* Ag3 Pd1 in Pnnm, #58, (100) surface, thickness t = 10.0 Å: optB86b-vdW work function 4.8 eV
* B1 Fe1 Ni1 in Ima2, #46, (010) surface, thickness t = 10.0 Å: GGA-PBEsol work function 4.0 eV
* WSi2, (110) film, about 11 Å thick, with Ta for the outermost W: GGA-PBEsol work function 3.9 eV
* Ag1 Al3, film with its surfaces parallel to the (111) planes, thickness ~9 Å, In replacing the outermost Ag atoms: GGA-PBEsol work function 4.1 eV
* α-MoB₂, (10-11) surface, thickness t = 10.2 Å: r2SCAN meta-GGA work function 4.9 eV
* L12 Ni3Fe in Pm-3m, (111) surface, 6.0 Å film: GGA-PBEsol work function 5.2 eV
* HfNbC2, (11-20) film, about 8 Å thick ({110} on the underlying cubic axes), with Ta for the outermost Nb: GGA-PBEsol work function 3.8 eV
* Ta in Im-3m, (111) surface, 4.7 Å film: GGA-PBEsol work function 3.8 eV; vs lab value: work function = 4 eV (bcc, single crystal, (111) face, thermionic emission)
* Hg1 Sn3 in P6₃/mmc, #194, (0001) surface, thickness t = 8.2 Å: r2SCAN meta-GGA work function 3.8 eV
* Ti, film with its surfaces parallel to the (0001) planes, thickness ~9 Å, Ag replacing the outermost Ti atoms: GGA-PBE work function 3.9 eV
* Al4 Ta1 Ti1 in Amm2, #38, (010) surface, thickness t = 7.9 Å: optB88-vdW work function 4.6 eV
* C1 Ge2 Sn3 in P3m1, #156, (11-20) surface, thickness t = 6.2 Å: PBE+rVV10L work function 4.5 eV